{"compound": "Sc2Ge4TaNbO16", "space_group": "C2", "method": "DFT (PBEsol)", "mean interatomic distance between niobium and its 8 nearest neighbouring atoms [Å]": 2.111, "mean interatomic distance between tantalum and its 8 nearest neighbouring atoms [Å]": 2.109}
{"compound": "Ta₃Nb₄W", "space_group": "Pmmm", "method": "r2SCAN meta-GGA", "mean interatomic distance between niobium and its 8 nearest neighbouring atoms [Å]": 2.849}